Computed values

r²SCAN gives barium antimonate [P-31m] an effective hole mass mh* along the direction of largest mass of 5.12 m0, a separation ΔE between the top valence band and the next lower band at the hole band edge of 0.22 eV, a smallest splitting between the lowest and next conduction bands near the conduction band minimum of 2.71 eV, a minimum energy spacing between the highest and second-highest valence bands near the band edge of 0.01 eV, an energy of the lowest opposite-spin conduction state above the conduction band minimum of 0.00 eV and a depth of the highest opposite-spin valence state below the valence band maximum of 0.00 eV. r²SCAN predicts that PtGaSi [F-43m] (element: Pt) has a mean Pt 4f7/2 core-level shift due to screening of 0.83 eV.